TASK gives C replacing Hf near the interface of an amorphous HfO₂ layer on amorphous SiO₂ (a-SiO₂ side, 0.1 Å from interface 2, site with 7 O nearest neighbors) (remark: one site in one model; includes a wider rearrangement of the stack; not converged with the cell's size; the same calculation in HSE06 missed its lab check) a thermodynamic transition level ε(0/-2) relative to the valence band maximum of amorphous HfO₂ of 3.31 eV and a thermodynamic transition level ε(-2/-4) relative to the valence band maximum of amorphous HfO₂ of 4.40 eV.